Calculated properties

Formula  Space group  Method  Result
monoclinic Ca3Ga2P4  C2/c  DFT (r2SCAN)  first-neighbor distance r(Ga–P) 2.35 Å; first-neighbor distance r(Ca–P) 2.82 Å
tetragonal Zn5TeSe4  I-4m2  DFT (r2SCAN)  first-neighbor distance r(Zn–Se) 2.47 Å; first-neighbor distance r(Zn–Te) 2.60 Å
tetragonal Sr2MnGe2OS6  P-42_1m  DFT (r2SCAN)  first-neighbor distance r(Ge–O) 1.84 Å; first-neighbor distance r(Ge–S) 2.15 Å; first-neighbor distance r(Mn–S) 2.39 Å; first-neighbor distance r(Sr–O) 2.83 Å
Cr7(PO4)6  P-1  r²SCAN+U  first-neighbor distance r(P–O) 1.49 Å; first-neighbor distance r(Cr–O) 1.89 Å
cubic Ca6NbO8  Fm-3m  DFT (r2SCAN)  first-neighbor distance r(Nb–O) 2.09 Å; first-neighbor distance r(Ca–O) 2.37 Å
SrBi2F11  Ibam  DFT (r2SCAN)  first-neighbor distance r(Bi–F) 2.06 Å; first-neighbor distance r(Sr–F) 2.49 Å
orthorhombic Ce3ScO4Br4  Amm2  r²SCAN+rVV10  first-neighbor distance r(Sc–O) 2.05 Å; first-neighbor distance r(Ce–O) 2.34 Å; first-neighbor distance r(Ce–Br) 3.15 Å
tetragonal Rb2Sc2As2O  I4/mmm  r²SCAN+rVV10  first-neighbor distance r(Sc–O) 2.19 Å; first-neighbor distance r(Sc–As) 2.82 Å; first-neighbor distance r(Rb–O) 3.20 Å